Simulation summary

crystal, system, method, remark, result
Ta(HN(CH3)2)(N(CH3)2)4N adsorbed on N-terminated ε-TaN(10-11), -, rev-vdW-DF2, "some starts fell apart, so it may be short-lived", C–H bond length in the adsorbate 1.14 Å
adsorbed SiH3CH3 on the silicon-terminated (10-12) surface of NbSi2 already bearing 7.8 CH3O per square nanometer, 1.53 nm² cell, rev-vdW-DF2, the surface itself rearranges; an adsorbed state may be short-lived, C–H bond length in the adsorbate 1.10 Å; C–Si bond length in the adsorbate 1.88 Å; length of the longest Si-H bond within the adsorbed species 1.50 Å
"SiH3CH3 adsorbed on an IrSi(011) slab (axes b < a < c), Si-terminated and precovered with 8.9 Cl per nm²", 1.57 nm² cell, rev-vdW-DF2, -, C–H bond length in the adsorbate 1.10 Å; C–Si bond length in the adsorbate 1.88 Å; length of the longest Si-H bond within the adsorbed species 1.50 Å
CH4 adsorbed on Al-terminated γ-TiAl(110) precovered with 10.2 CH3 per nm², 1.37 nm² cell, rev-vdW-DF2, the surface itself rearranges; the layer rearranges into a lower form than its reference; may include a further rebuilding of the surface, C–H bond length in the adsorbate 1.10 Å
CH4 adsorbed on the Al-terminated Ni2Al3(10-11) surface, -, rev-vdW-DF2, -, C–H bond length in the adsorbate 1.10 Å